We ran ωB97X-D3(BJ) on WH<sub>3</sub>Cl<sub>2</sub> + H<sub>2</sub> → WH<sub>4</sub>Cl + HCl (gas-phase protonolysis) and found that its r(W–H) for the bond formed in the first product is 1.70 Å, its first-product Mayer bond order for the newly created W–H bond is 0.98, its Hirshfeld charge of W in the first product is 0.42 e, its d(H–Cl) of the new bond in the second product is 1.28 Å and its Mayer bond order of the second product's new hydrogen–chlorine bond is 0.99.